* ZnAuLaP<sub>2</sub> [Cm]: DFT-r2SCAN shear modulus G 23 GPa, tensile modulus 64 GPa
* NiGeP [P2<sub>1</sub>/c]: DFT-r2SCAN shear modulus G 77 GPa, tensile modulus 194 GPa
* Hf<sub>5</sub>SrBa<sub>4</sub>O<sub>15</sub> [R-3m]: DFT-r2SCAN shear modulus G 108 GPa, tensile modulus 268 GPa
* Bi<sub>2</sub>Sn<sub>2</sub>La<sub>5</sub> [Cmce]: DFT-r2SCAN shear modulus G 23 GPa, tensile modulus 59 GPa
* MgSb4Se7 [P-3m1]: r²SCAN+rVV10 shear modulus G 22 GPa, tensile modulus 56 GPa
* Si2BAs [R3m]: r²SCAN+rVV10 shear modulus G 86 GPa, tensile modulus 204 GPa
* Sc<sub>3</sub>Te [Cmcm]: r²SCAN+rVV10 shear modulus G 42 GPa, tensile modulus 105 GPa
* Ti<sub>5</sub>HfC<sub>3</sub> [C2/m]: DFT-r2SCAN shear modulus G 111 GPa, tensile modulus 278 GPa
* VAs (vanadium monoarsenide) [Cmcm]: DFT-r2SCAN shear modulus G 79 GPa, tensile modulus 191 GPa
* InVO<sub>4</sub> (indium orthovanadate) [P-1]: DFT-r2SCAN shear modulus G 40 GPa, tensile modulus 105 GPa
* LuNiP [P63/mmc]: DFT-r2SCAN shear modulus G 72 GPa, tensile modulus 183 GPa
* Gd<sub>2</sub>NCl<sub>3</sub> [P-1]: DFT-r2SCAN shear modulus G 16 GPa, tensile modulus 41 GPa
* Cu<sub>2</sub>GeS<sub>3</sub> (copper germanium sulphide) [Imm2]: DFT-r2SCAN shear modulus G 36 GPa, tensile modulus 94 GPa
* Sn<sub>7</sub>Be<sub>16</sub>CoGe<sub>8</sub>As<sub>32</sub> [P-4]: DFT-r2SCAN shear modulus G 47 GPa, tensile modulus 115 GPa
* B33 NiHf [Cmcm]: DFT-r2SCAN shear modulus G 35 GPa, tensile modulus 98 GPa
* Li6ZnGa2 [Cmcm]: DFT-r2SCAN shear modulus G 23 GPa, tensile modulus 56 GPa